First-principles data

Compound  Symmetry  Functional  ΔE_f [eV per atom]
orthorhombic Ca7Pd2Au2  Imm2  r²SCAN  -0.6